Calculated properties

We ran r2SCAN on a gold-on-palladium substitution (site 1 of 2) in Pd-In compound Pd<sub>2</sub>In (space group Pnma, no. 62) (1-in-16 replacement) and found that its density of states within about 0.4 eV of the Fermi level is 0.350 states/eV per atom.